When the (010) face of ordered In0.5Ga0.5P0.5As0.5 in Cm, No. 8 (6.2 Å film) is calculated with PBE+D3, the electron affinity is 4.4 eV.